r²SCAN run on K3ScH4F2 (P-1) (remark: doubtful: the cell and its end members may not have kept one structure) finished: ΔE_mix vs. C2/m K3ScF6 and C2/m K3ScH6 = -1.611 meV per atom